| crystal | symmetry | system | theory | remark | shortest Si-Si distance (among the unstrained crystal's neighbours, at the highest stress) [Å] | longest Si-Si distance (among the unstrained crystal's neighbours, at the highest stress) [Å] | shortest Co-Si distance (among the unstrained crystal's neighbours, at the highest stress) [Å] | longest Co-Si distance (among the unstrained crystal's neighbours, at the highest stress) [Å] |
|---|---|---|---|---|---|---|---|---|
| cobalt disilicide | Fm-3m | CaF2-type, under uniaxial tensile stress along [211] | r²SCAN | past the first instability in r2SCAN | 2.49 | 3.49 | 2.28 | 2.63 |